Calculated properties

PBEsol ΔSCF on r²SCAN+rVV10 geometries predicts that an S atom (bonded to H and C, and to Ga of the surface; donating an H bond to O) of intact adsorbed EtSH on non-crystalline InGaZnO4 carrying 6.9 OH per nm² of surface (coverage 0.86 per nm²) (remark: not checked against measurements; one small patch, and a learned potential made the glass; the surface is metastable, as it has a lower form) has a ΔBE(S 2p3/2) vs. S bonded to H and C in EtSH(g) of -0.82 eV.
r²SCAN ΔSCF on r²SCAN+rVV10 geometries predicts that an S atom (bonded to 3 O and C) of intact adsorbed MeSO3H on bare Mo(110) (coverage 0.89 per nm²) (remark: not checked against measurements; at best metastable, as a reacted form is lower) has a core-level S 2p3/2 binding-energy shift (relative to S bonded to 3 O and C in gaseous MeSO3H, after adding the adsorbate-free surface's work function) of -0.68 eV, an initial-state part of the S 2p3/2 shift (relative to S bonded to 3 O and C in gaseous MeSO3H, after adding the adsorbate-free surface's work function) of 2.14 eV and a final-state (screening) part of the S 2p3/2 shift (relative to S bonded to 3 O and C in gaseous MeSO3H, after adding the adsorbate-free surface's work function) of -2.82 eV.